DFT results

- monoclinic Ca6Mg5Al [C2/m, No. 12], zinc-for-magnesium substitution (ZnMg) (site 1 of 3), on 1 of 10 sublattice sites: r2SCAN meta-GGA near-Fermi-level density of states (DOS, window half-width ≈ 0.4 eV) 0.672 states/eV per atom
- tetragonal AcOCl(100) surface [P4/nmm, No. 129], thickness t = 4.2 Å: r2SCAN meta-GGA valence band maximum below the vacuum level 6.67 eV
- cubic RhPtSi [F-43m, No. 216], gold-for-platinum substitution (AuPt), on 1 of 8 sublattice sites: PBEsol+DMFT largest long-lived d-shell local moment in the paramagnetic state 0.053 Bohr magnetons, max. d-shell μ_inst 1.166 Bohr magnetons
- orthorhombic Mg2LaY2 [Cmcm, No. 63]: HSE06 hybrid DFT (remark: doubtful: it includes the strain energy of another functional's geometry) enthalpy of formation -0.11 eV atom⁻¹
- monoclinic Zn3Se2Te [Cc, No. 9]: HSE06 hybrid DFT theoretical maximum gap around the Fermi energy 2.148 eV, theoretical highest occupied to lowest unoccupied eigenvalue gap 2.148 eV
- cubic PtRh3Al4 [Im-3m, No. 229]: SCAN (remark: doubtful: the cell and its end members may not have kept one structure) mixing energy relative to RhAl and PtAl in the Pm-3m structure 12.63 meV atom⁻¹
- Hf4ZrC4 [I4/m], P substituting for C, 1 in 16: DFT (PBEsol) energy of substitution 0.33 eV
- GaPSe4 [P-42c]: r2SCAN+D3(BJ) a 6.101 angstrom, lattice parameter c 8.892 angstrom
- orthorhombic W3Mo2Ni(010) surface [Amm2, No. 38], thickness t = 6.4 Å: r2SCAN meta-GGA γ_surf 3.23 J m⁻²
- La3Ru2Cu4 [C2/m], (110) surface, 7.8 Å film: HSE06 hybrid DFT work function φ 2.96 eV
- monoclinic Mo5Si3 [C2/c, No. 15], hafnium-for-molybdenum substitution (HfMo) (15-fold site), on 1 of 20 sublattice sites: r2SCAN+D3(BJ) near-Fermi-level density of states (DOS, window half-width ≈ 0.4 eV) 0.555 states/eV per atom
- monoclinic W3Se2S3Te [Cm, No. 8]: GFN1-xTB (tight binding) (remark: doubtful: it relaxed to a cell whose proportions differ from the given one's by over 8%) harmonic mean of the directional hole effective masses 0.896 m_0, mixing energy relative to W3Se5Te and W3S5Te in the Cm structure -16.83 meV atom⁻¹
- cubic RhPtGe(110) surface [F-43m, No. 216], thickness t = 6.1 Å: DFT-LDA theoretical band-gap energy 0.00 eV
- A15 V3Au [Pm-3n], Ta substituting for Au, 1 in 8: r2SCAN meta-GGA a 4.847 angstrom, average of the 12 shortest interatomic distances from the doping site 2.694 angstrom, per-atom volume change ΔV/V_0 0.440 %
- orthorhombic In2S3 [Cmc21, No. 36], 2D sheet, layer number N = 1: r2SCAN+D3(BJ)-ATM energy of cleavage 0.25 J m⁻²
- hexagonal CdO(0001) surface [P63/mmc, No. 194], thickness t = 9.5 Å: HSE06 hybrid DFT valence band maximum below the vacuum level 5.95 eV